Simulation summary

formula	space group	case	functional	remark	classical electron capture barrier at charge -1 from the configuration coordinate diagram [eV]	classical barrier to hole trapping by the defect in charge state -2, from configuration-coordinate curves [eV]
zinc-blende GeSi	F-43m, cubic	Pd_Si, chemically ordered alloy, total spin moment of 1 μ_B in the -1 charge state and 0 μ_B in the -2 charge state	r²SCAN	the spin is unsure; one charge would lose its carrier to a band; the carrier changes its orbital on the way; from an extrapolated curve; such barriers missed their lab check, and real ones can be far lower	0.10	1.51